clean monoclinic HfO2(-111) surface, reacted SiH3(NiPr2) (split into C6H16NSi (on O) and H (on Hf)), coverage 0.76 per nm²
functional: r2SCAN on r2SCAN+rVV10 geometries
remark: other products may be lower
vacuum-level shift upon adsorption (vs. the adsorbate-free surface): -0.69 eV

α-cristobalite SiO2(101) with 2.4 OSiMe3 and 2.4 OH per nm², intact adsorbed InMe3, coverage 0.61 per nm²
functional: r2SCAN on r2SCAN+rVV10 geometries
remark: one of several forms of this termination
vacuum-level shift upon adsorption (vs. the adsorbate-free surface): 0.23 eV

clean (10-10) surface of AlN, reacted AlMe3 (split into C2H6Al (on Al and N) and CH3 (on Al)), coverage 1.08 per nm²
functional: r2SCAN on r2SCAN+rVV10 geometries
remark: other products may be lower
vacuum-level shift upon adsorption (vs. the adsorbate-free surface): 0.00 eV

OH–Si(111) with 100% coverage of the atop sites, adsorbed product of the step O-H* + HfCl4 → O-HfCl3* + HCl, coverage 0.87 per nm²
functional: r2SCAN on r2SCAN+rVV10 geometries
remark: an idealized termination; the product may have lower forms
vacuum-level shift upon adsorption (vs. the adsorbate-free surface): 1.41 eV